Formula & Symmetry & Theory & Remark & Magnetic moment [μB per atom] \\
\hline
Ni₄MnDy & No. 216 & DFT (r2SCAN) & 4f moments left out & 0.94 \\
ReW₂B₆ & No. 63 & DFT (r2SCAN) & - & 0.00 \\